| Crystal | Symmetry | System | Theory | Peak figure of merit with electrons at 600 K for the lattice scaled from 300 K |
|---|---|---|---|---|
| tetragonal ordered CdTe0.2S0.8 | #119 | - | derived from AMSET without the carriers' screening of phonons (r2SCAN's bands fitted to HSE06's, with spin-orbit coupling), and from the phonons' Boltzmann equation (r2SCAN+rVV10) | 0.134 |
| AgAlGeTe4 | I-4 | - | derived from AMSET without the carriers' screening of phonons (r2SCAN's bands fitted to HSE06's, with spin-orbit coupling), and from the phonons' Boltzmann equation (r2SCAN+rVV10) | 0.411 |
| rhombohedral MgCN2 | #166 | - | derived from AMSET without the carriers' screening of phonons (r2SCAN's bands fitted to HSE06's, with spin-orbit coupling), and from the phonons' Boltzmann equation (r2SCAN) | 0.0314 |
| Cu3VSe4 | P-43m | - | derived from AMSET without the carriers' screening of phonons (r2SCAN's bands fitted to HSE06's, with spin-orbit coupling), and from the phonons' Boltzmann equation (r2SCAN+rVV10) | 0.299 |
| tetragonal AlInCu2S4 | #82 | - | derived from AMSET without the carriers' screening of phonons (r2SCAN's bands fitted to HSE06's, with spin-orbit coupling), and from the phonons' Boltzmann equation (r2SCAN) | 0.107 |
| monoclinic HgMg2Te3 | #9 | - | derived from AMSET without the carriers' screening of phonons (r2SCAN's bands fitted to HSE06's, with spin-orbit coupling), and from the phonons' Boltzmann equation (r2SCAN+rVV10) | 0.293 |
| orthorhombic AuAsS | #29 | - | derived from AMSET without the carriers' screening of phonons (r2SCAN's bands fitted to HSE06's, with spin-orbit coupling), and from the phonons' Boltzmann equation (r2SCAN+D4) | 0.256 |
| trigonal ordered Mg0.8Cd0.2Se | #156 | - | derived from AMSET without the carriers' screening of phonons (r2SCAN's bands fitted to HSE06's, with spin-orbit coupling), and from the phonons' Boltzmann equation (r2SCAN+rVV10) | 0.032 |
| La2PdSe3 | Pnma | - | derived from AMSET without the carriers' screening of phonons (r2SCAN's bands fitted to HSE06's, with spin-orbit coupling), and from the phonons' Boltzmann equation (r2SCAN+rVV10) | 0.59 |
| In2Te2S | Cc | temperature: 300 | derived from AMSET without the carriers' screening of phonons (r2SCAN's bands fitted to HSE06's, with spin-orbit coupling), and from the phonons' Boltzmann equation (r2SCAN+rVV10) | 0.203 |
| tetragonal ZnBeSi2As4 | #82 | - | derived from AMSET without the carriers' screening of phonons (r2SCAN's bands fitted to HSE06's, with spin-orbit coupling), and from the phonons' Boltzmann equation (r2SCAN) | 0.182 |
| orthorhombic SnNa2S3 | #36 | - | derived from AMSET without the carriers' screening of phonons (r2SCAN's bands fitted to HSE06's, with spin-orbit coupling), and from the phonons' Boltzmann equation (r2SCAN) | 0.123 |
| orthorhombic Rb2SiAs2 | #72 | - | derived from AMSET without the carriers' screening of phonons (r2SCAN's bands fitted to HSE06's, with spin-orbit coupling), and from the phonons' Boltzmann equation (r2SCAN+rVV10) | 0.419 |
| rhombohedral Bi2SrTe4 | #166 | - | derived from AMSET without the carriers' screening of phonons (r2SCAN's bands fitted to HSE06's, with spin-orbit coupling), and from the phonons' Boltzmann equation (r2SCAN+rVV10) | 0.171 |
| Cu2HgSiTeS3 | Cm | - | derived from AMSET without the carriers' screening of phonons (r2SCAN's bands fitted to HSE06's, with spin-orbit coupling), and from the phonons' Boltzmann equation (r2SCAN) | 0.58 |
| chalcopyrite AgInS2 | I-42d | - | derived from AMSET without the carriers' screening of phonons (r2SCAN's bands fitted to HSE06's, with spin-orbit coupling), and from the phonons' Boltzmann equation (r2SCAN+rVV10) | 0.56 |